First-principles data

Task: estimate the DFT-PBE result for Hf3N2O3 (Cmcm) (-2.25% uniaxial strain along [100]).
Answer: me* 0.87 m0